Computed values

Ir-In compound IrIn₄ in Im3̄m, No. 229 | MS0 | formation enthalpy 0.0 eV atom⁻¹
Fe2NiRhGe8 in Immm | r2SCAN meta-GGA | formation enthalpy 0.1 eV atom⁻¹